Computed values

| compound | theory | remark | log10 of the triplet-channel high-pressure limiting rate coefficient in cm³ molecule⁻¹ s⁻¹ at 100 °C | log10 of the triplet-channel high-pressure limiting rate coefficient in cm³ molecule⁻¹ s⁻¹ at 200 °C | log10 of the triplet-channel high-pressure limiting rate coefficient in cm³ molecule⁻¹ s⁻¹ at 300 °C | log10 of the triplet-channel high-pressure limiting rate coefficient in cm³ molecule⁻¹ s⁻¹ at 400 °C |
|---|---|---|---|---|---|---|
| gas-phase oxidative-addition pathway from CuCl + CH3CH2I to Cu(C2H5)ClI | transition-state theory with Eckart tunneling on ωB97M-V//ωB97X-D3(BJ) | this method missed its lab check on rates; a lower saddle may exist; needs a change of spin, so may be far slower; may be far slower at low pressure; the pair may be trapped as a complex; a path in another spin may be far faster; backside and radical paths weren't searched | -41.6 | -35.5 | -31.5 | -28.6 |